DFT results

* Ga2 Pt2 Zn1, thin film exposing the (100) face, around 14 Å in thickness, indices relative to the ordered structure's axes, outermost Ga exchanged for Sn: HISS calculated band gap 0.00 eV
* S2 Sn1, freestanding sheet: HSE06@PBE calculated band gap 2.45 eV
* HfRuFeGa (F-43m): HISS calculated band gap 0.00 eV
* Co2 Ga3 La3(010) surface (C2/m, monoclinic), 6.5 Å thick: GGA-PBEsol calculated band gap 0.00 eV
* Cu1 Sn2, thin film exposing the (001) face, roughly 12 angstroms thick: HSE06 hybrid DFT calculated band gap 0.00 eV
* Ag3 Li1 Sc4 Se8 (I4̄, tetragonal): HSE06 hybrid DFT calculated band gap 1.48 eV
* Al1 Sc2 Si2(100) surface (P4/mbm, tetragonal), 19.6 Å thick: HSE06 hybrid DFT calculated band gap 0.00 eV
* Hg4 Pb1 Se5 (Imm2, orthorhombic): r2SCAN meta-GGA calculated band gap 0.76 eV
* Mg4Y3Cu2, (001) film, about 8 Å thick (on the ordered crystal's own axes), with Sc for the outermost Y: WC calculated band gap 0.00 eV
* S4 Se2 Sn3 (R3, rhombohedral), freestanding sheet, 3 layers thick: LAK calculated band gap 1.47 eV
* Sc2MnFeCGe2 (Cm): GGA-PBEsol calculated band gap 0.00 eV
* C2 Si1 Ti1(112̄0) surface (P3m1, trigonal), 4.9 Å thick: GGA-PBEsol calculated band gap 0.44 eV
* Cl3 Rb1 Sr1(001) surface (Pnma, orthorhombic), 7.6 Å thick: r2SCAN meta-GGA calculated band gap 5.27 eV
* Bi1 Hf1 Mg1 (P4/nmm, tetragonal): DFT-LDA calculated band gap 0.00 eV
* Co1 Ni5(110) surface (P4/mmm, tetragonal), 3.5 Å thick: PBEsol+DMFT calculated band gap 0.00 eV
* Be1 S4 Zn3 (I4̄2m, tetragonal): GGA-PBEsol calculated band gap 2.74 eV
* Al2 Sc2 Zn1 (P4/mbm, tetragonal): HSE12s calculated band gap 0.00 eV
* Ni1 Os1 Si4 Y2 (Pm, monoclinic): r2SCAN meta-GGA calculated band gap 0.00 eV
* Au2CuSn3 (P6322), (11-20) surface, 7.4 Å film: HISS calculated band gap 0.00 eV
* C2 Cr1 Nb2 W1(110) surface (P4mm, tetragonal), 6.7 Å thick: HSE06 hybrid DFT calculated band gap 0.00 eV
* Ge1 Mo2 Si5 Ti1 (C2, monoclinic): HSE06 hybrid DFT calculated band gap 0.00 eV
* Ag1 Au1 Ca6(100) surface (I4/mmm, tetragonal), 13.0 Å thick: GGA-PBEsol calculated band gap 0.00 eV
* Ti4GaGeN2 (P-6m2), (11-20) surface, 4.5 Å film: HSE06 hybrid DFT calculated band gap 0.00 eV
* Ca4Rh2Zn3 (C2/m), (100) surface, 14.5 Å film: PBEsol+DMFT calculated band gap 0.00 eV